According to r²SCAN, SrMg2 Laves phase(10-11) surface (top layer half a layer of Mg, then Mg and Sr) has a direction-averaged surface stress (tensile positive) of 0.3 N/m.